First-principles data

CsSc(SeO3)2 (Pnma, no. 62) | r2SCAN+rVV10 | density: 4.28 g/cm³ | energy above competing phases: -50 meV/atom | cohesive energy: 4.69 eV/atom
Ca3InN3 (P63/m, no. 176) | r2SCAN meta-GGA | density: 3.82 g/cm³ | energy above competing phases: 76 meV/atom | cohesive energy: 4.02 eV/atom
CuHg2InS4 (Pmn21, no. 31) | r2SCAN+rVV10 | density: 6.34 g/cm³ | energy above competing phases: 20 meV/atom | cohesive energy: 2.99 eV/atom
Sc2TiN3 (P-3m1, no. 164) | r2SCAN+rVV10 | density: 4.71 g/cm³ | energy above competing phases: 1 meV/atom | cohesive energy: 6.81 eV/atom | states at Fermi level: 0.21 per eV per atom
Ta24W7Pt (Fm-3m, no. 225) | r2SCAN meta-GGA | density: 17.46 g/cm³ | energy above competing phases: 29 meV/atom | cohesive energy: 7.98 eV/atom | states at Fermi level: 0.96 per eV per atom
Lu3Fe4Ge4 (Immm, no. 71) | r2SCAN meta-GGA | density: 9.31 g/cm³ | energy above competing phases: 21 meV/atom | cohesive energy: 4.78 eV/atom | states at Fermi level: 0.57 per eV per atom
Ca3Ni4Si4 (I-43m, no. 217) | r2SCAN meta-GGA | density: 4.25 g/cm³ | energy above competing phases: 8 meV/atom | cohesive energy: 4.57 eV/atom | states at Fermi level: 0.60 per eV per atom
Hf15PtC8N8 (P1, no. 1) | DFT (PBEsol) | density: 13.36 g/cm³ | energy above competing phases: 127 meV/atom | states at Fermi level: 0.18 per eV per atom
TiNb4In (Cmmm) | DFT (PBEsol) | density: 8.36 g/cm³ | energy above competing phases: 3 meV/atom | states at Fermi level: 0.80 per eV per atom
YSiTe3 (P21/m, no. 11) | r2SCAN+rVV10 | density: 5.32 g/cm³ | energy above competing phases: 224 meV/atom | cohesive energy: 4.02 eV/atom | states at Fermi level: 0.31 per eV per atom
SrLaPt (Pmmn, no. 59) | r2SCAN+rVV10 | density: 6.38 g/cm³ | cohesive energy: 4.89 eV/atom | states at Fermi level: 0.75 per eV per atom
Sr2Mg2Zn15 (R-3m, no. 166) | r2SCAN meta-GGA | density: 6.14 g/cm³ | energy above competing phases: 36 meV/atom | cohesive energy: 1.72 eV/atom | states at Fermi level: 0.37 per eV per atom
Zr2RuGa3 (P63/mmc, no. 194) | r2SCAN meta-GGA | density: 8.17 g/cm³ | energy above competing phases: 27 meV/atom | cohesive energy: 5.01 eV/atom | states at Fermi level: 0.53 per eV per atom
Nd3ZnN (Pm-3m) | r2SCAN meta-GGA | density: 6.90 g/cm³ | energy above competing phases: 72 meV/atom | states at Fermi level: 0.67 per eV per atom
LaTe3 (lanthanum tritelluride) (Cmcm, no. 63) | optB86b-vdW | density: 6.76 g/cm³ | energy above competing phases: -11 meV/atom | states at Fermi level: 0.24 per eV per atom; vs observed: density = 6.88 g/cm³ (orthorhombic (pseudotetragonal))
Ba3SrSnO6 (R-3c, no. 167) | r2SCAN meta-GGA | density: 6.16 g/cm³ | energy above competing phases: 1 meV/atom | cohesive energy: 5.25 eV/atom
RbVO3 (rubidium metavanadate) (Pbcm, no. 57) | r2SCAN+U | density: 3.56 g/cm³ | energy above competing phases: -19 meV/atom
Mg2FeIr5B2 (P4/mbm) | r2SCAN meta-GGA | density: 14.07 g/cm³ | energy above competing phases: -52 meV/atom | cohesive energy: 6.10 eV/atom | states at Fermi level: 0.27 per eV per atom
Ca4MnO6 (R-3c) | r2SCAN meta-GGA | density: 3.85 g/cm³ | energy above competing phases: 16 meV/atom | cohesive energy: 5.55 eV/atom
Sc5HfN4 (C2/m) | DFT (PBEsol) | density: 5.58 g/cm³ | energy above competing phases: 21 meV/atom | states at Fermi level: 0.34 per eV per atom
Sr2CuZn2 (Cmcm, no. 63) | r2SCAN+rVV10 | density: 4.68 g/cm³ | energy above competing phases: 18 meV/atom | cohesive energy: 2.42 eV/atom | states at Fermi level: 0.70 per eV per atom
K3GaS3 (P21/c) | r2SCAN meta-GGA | density: 2.33 g/cm³ | energy above competing phases: -27 meV/atom | cohesive energy: 3.36 eV/atom
Cd2SnGeAs4 (I-4) | r2SCAN+rVV10 | density: 5.62 g/cm³ | energy above competing phases: 3 meV/atom | cohesive energy: 2.96 eV/atom
SbTe2F6 (P-1, no. 2) | r2SCAN+rVV10 | density: 4.78 g/cm³ | energy above competing phases: 62 meV/atom | cohesive energy: 3.46 eV/atom
CoAl2O4 (Fd-3m) | r2SCAN+U | density: 4.41 g/cm³ | energy above competing phases: -54 meV/atom; vs observed: density = 4.37 g/cm³ (293 K)
Sc7Cr8RhTe8O48 (P-1, no. 2) | r2SCAN+U | density: 5.44 g/cm³ | energy above competing phases: 30 meV/atom
ordered Mg0.5Zn0.5Te0.5S0.5 (P3m1, no. 156) | r2SCAN+rVV10 | density: 4.07 g/cm³ | energy above competing phases: 77 meV/atom | cohesive energy: 3.31 eV/atom
YIn17Al6O36 (P1) | r2SCAN meta-GGA | density: 6.47 g/cm³ | energy above competing phases: 35 meV/atom | cohesive energy: 5.07 eV/atom
BaGe7N10 (Pc, no. 7) | r2SCAN meta-GGA | density: 5.21 g/cm³ | energy above competing phases: 29 meV/atom | cohesive energy: 4.57 eV/atom
Ho2Rh3In (R-3m) | r2SCAN meta-GGA | density: 11.07 g/cm³ | energy above competing phases: 128 meV/atom | states at Fermi level: 0.53 per eV per atom
Ti7Ta8WC16 (P-1, no. 2) | r2SCAN meta-GGA | density: 10.52 g/cm³ | energy above competing phases: 27 meV/atom | cohesive energy: 7.89 eV/atom | states at Fermi level: 0.30 per eV per atom
Hf3Fe2Si3 (Cmcm, no. 63) | r2SCAN meta-GGA | density: 9.86 g/cm³ | energy above competing phases: 26 meV/atom | cohesive energy: 6.00 eV/atom | states at Fermi level: 0.42 per eV per atom